Formula	Case	Functional	Remark	Result
bare Cu(111)	surface Cu atom (bonded to 9 Cu, and to Ga of the adsorbate; 0.1 Å below the adsorbate-free surface's top heavy atom) beside intact adsorbed GaF3, coverage 1.14 per nm²	RPBE ΔSCF on r²SCAN+rVV10 geometries	its lab check passed, but had no case like this	Cu 2p3/2 core-level binding energy (CLBE, Fermi-level reference, aligned to one measured peak) 932.99 eV; Cu 2p3/2 BE shift from the substrate signal 0.18 eV
α-cristobalite SiO2(101) with 4.9 single silanols per nm²	Cu atom (in C5HCuF6O2; bonded to 2 O, and to O of the surface) of the adsorbed product of the step O-H* + Cu(hfac)2 → O-Cu(hfac)* + Hhfac, coverage 0.61 per nm²	HSE06 ΔSCF on r²SCAN+rVV10 geometries	its lab check passed, but had no case like this; its calibration, in a metal, may not carry over; the product may have lower forms; less sure, as electrons probably drifted into a level that the hole pulls down; about the mean of a spin-split line; functionals disagree widely; less sure for a transition metal in a compound	Cu 2p3/2 core ionization energy (relative to the vacuum level of the surface with no adsorbate, calibrated using one experimental peak) 940.43 eV